Simulation summary

TiSi [Cmmm] (under biaxial strain of +1% in the (010) plane, other dimensions fixed) was studied in DFT (PBEsol), where its lowest optical phonon at the zone centre (negative if imaginary) equals 142.7 cm⁻¹.
SiSn [P6<sub>3</sub>mc] was studied in DFT (PBEsol), where its lowest optical phonon at the zone centre (negative if imaginary) equals 43.04 cm⁻¹.
Ta<sub>2</sub>Nb<sub>2</sub>WC<sub>5</sub> [Imm2] was studied in PET-OMat-S (machine-learned potential), where its lowest optical phonon at the zone centre (negative if imaginary) equals 52.40 cm⁻¹.
Within PET-OMat-S (machine-learned potential), CdCuS<sub>2</sub> [R3m] is found to have a lowest optical phonon at the zone centre (negative if imaginary) of 51.79 cm⁻¹.
Within DFT (PBE), SrLaZnTaO6 [F-43m] is found to have a lowest optical phonon at the zone centre (negative if imaginary) of -226.9 cm⁻¹.
KMoIn2F6 [Fm-3m] was studied in MACE-MPA-0 (machine-learned potential), where its lowest optical phonon at the zone centre (negative if imaginary) equals -83.73 cm⁻¹.
Within DFT (PBEsol), a two-dimensional (2D) nanosheet of Ga<sub>2</sub>SeS is found to have a lowest optical phonon at the zone centre (negative if imaginary) of 60.42 cm⁻¹.
SnS<sub>2</sub> [Fd-3m] (+2% strain applied along the [110] axis) was studied in DFT (PBEsol), where its lowest optical phonon at the zone centre (negative if imaginary) equals 57.02 cm⁻¹.
Within DFT (PBE), KO<sub>4</sub>Cl [F-43m] is found to have a lowest optical phonon at the zone centre (negative if imaginary) of -85.25 cm⁻¹.
Within PET-OMat-S (machine-learned potential), w-BN [P63mc] (-2.25% biaxial strain in the (0001) plane, other dimensions held) is found to have a lowest optical phonon at the zone centre (negative if imaginary) of 460.8 cm⁻¹.
Within DFT (PBEsol), CoPtAgAl [F-43m] (lattice fixed to that of RuPtAgAl) is found to have a lowest optical phonon at the zone centre (negative if imaginary) of 119.2 cm⁻¹.
Within DFT (PBEsol), a two-dimensional (2D) nanosheet of InBiPBr (in-plane ε<sub>xx</sub> = ε<sub>yy</sub> = +4%) is found to have a lowest optical phonon at the zone centre (negative if imaginary) of 58.56 cm⁻¹.
Ca2SbPO6 [Fm-3m] (at 12 GPa) was studied in MACE-MPA-0 (machine-learned potential), where its lowest optical phonon at the zone centre (negative if imaginary) equals -239.1 cm⁻¹.
Within DFT (PBEsol), a two-dimensional (2D) nanosheet of MoSSe (in-plane ε<sub>xx</sub> = ε<sub>yy</sub> = -1%) is found to have a lowest optical phonon at the zone centre (negative if imaginary) of 133.3 cm⁻¹.
L10 VIr [P4/mmm] was studied in DFT (PBEsol), where its lowest optical phonon at the zone centre (negative if imaginary) equals 179.2 cm⁻¹.
Within DFT (PBE), Au<sub>3</sub>Cd [Pm-3m] (at a pressure of 12 GPa) is found to have a lowest optical phonon at the zone centre (negative if imaginary) of 86.34 cm⁻¹.
K<sub>2</sub>Se<sub>3</sub> [Cmc2<sub>1</sub>] was studied in DFT-LDA, where its lowest optical phonon at the zone centre (negative if imaginary) equals 59.62 cm⁻¹.
Within DFT (PBE), CdZnSe2 [R3m] (on the lattice of CdZnS2) is found to have a lowest optical phonon at the zone centre (negative if imaginary) of 22.33 cm⁻¹.
MgCuO2 [#6] was studied in SevenNet-0 (machine-learned potential), where its lowest optical phonon at the zone centre (negative if imaginary) equals 35.30 cm⁻¹.
Within DFT (PBEsol), NiAs-type ZrTe is found to have a lowest optical phonon at the zone centre (negative if imaginary) of 129.1 cm⁻¹.
Within PET-OMat-S (machine-learned potential), Co2AgSn [Fm-3m] (remark: not the ground state) is found to have a lowest optical phonon at the zone centre (negative if imaginary) of 153.6 cm⁻¹.
HfZrNb<sub>2</sub>Si<sub>4</sub> [Pmm2] was studied in MACE-MPA-0 (machine-learned potential), where its lowest optical phonon at the zone centre (negative if imaginary) equals -36.36 cm⁻¹.
In<sub>3</sub>PAsBi [Imm2] was studied in MACE-MPA-0 (machine-learned potential), where its lowest optical phonon at the zone centre (negative if imaginary) equals 39.47 cm⁻¹.
Within DFT (PBEsol), cubic perovskite CsGeI<sub>3</sub> is found to have a lowest optical phonon at the zone centre (negative if imaginary) of -31.93 cm⁻¹.
Within PET-OMat-S (machine-learned potential), K<sub>3</sub>BaSe<sub>2</sub>Cl [P4/mmm] is found to have a lowest optical phonon at the zone centre (negative if imaginary) of -43.22 cm⁻¹.
wurtzite ZnTe [P6<sub>3</sub>mc] was studied in DFT (PBE), where its lowest optical phonon at the zone centre (negative if imaginary) equals 43.04 cm⁻¹.
Tl<sub>3</sub>VSe<sub>4</sub> [I-43m] was studied in DFT (PBE), where its lowest optical phonon at the zone centre (negative if imaginary) equals 29.86 cm⁻¹, its mean electronic relative permittivity equals 8.662, its long-wavelength refractive index (mean over directions) equals 2.943 and its birefringence (extraordinary less ordinary index) equals 0.000.
Within PBE+D3(BJ), ZrSSe [P3m1] is found to have a lowest optical phonon at the zone centre (negative if imaginary) of 114.9 cm⁻¹.
Within DFT (PBEsol), Sc<sub>3</sub>AlIn<sub>2</sub>N<sub>6</sub> [P31m] (lattice fixed to that of Ga<sub>3</sub>AlIn<sub>2</sub>N<sub>6</sub>) is found to have a lowest optical phonon at the zone centre (negative if imaginary) of 107.8 cm⁻¹, a mean electronic relative permittivity of 6.350, a long-wavelength refractive index (mean over directions) of 2.520 and a birefringence (extraordinary less ordinary index) of 0.034.
Within DFT (PBE), CsAgO [I4/mmm] is found to have a lowest optical phonon at the zone centre (negative if imaginary) of 35.23 cm⁻¹.
Within DFT (PBEsol), rock-salt SnTe [Fm-3m] ((001) biaxial strain, ε = -1.5%) is found to have a lowest optical phonon at the zone centre (negative if imaginary) of 35.30 cm⁻¹.
GaAlSb2 [P3m1] (+2% biaxial strain in the (11-20) plane) was studied in MACE-MPA-0 (machine-learned potential), where its lowest optical phonon at the zone centre (negative if imaginary) equals 51.38 cm⁻¹.